First-principles data

[r2SCAN meta-GGA] zincblende InAs (F4̄3m, No. 216), Mn_{In} center, q = -1, spin state 2S = 5: displacement of Mn from the lattice site = 0.00 Å